Within MS-PBEl, the (110) surface of Al2GeTe [I-42d] (14.8 Å film) (remark: doubtful: it includes the strain energy of another functional's geometry) is found to have a surface energy σ of 0.63 J m-2.
Fe12CoGe3 [Pm-3m, no. 221] was studied in OFR2, where its electronic DOS in a window of about ±0.4 eV centered on the Fermi energy equals 0.882 states/eV per atom, its near-E_F spin polarization equals -31.75 % and its max. atomic spin moment m_s equals 2.499 Bohr magnetons.
Ca substituting for Sr in Sr2Au4Ge3Sb [C222] (1 in 6) was studied in WC (remark: doubtful: it includes the strain energy of another functional's geometry), where its ΔE_sub equals 0.40 eV.
Within HSE06 hybrid DFT, the (11-20) surface of CdHgTe2 [P3m1] (11.5 Å film) is found to have a calculated electronic band gap of 1.60 eV.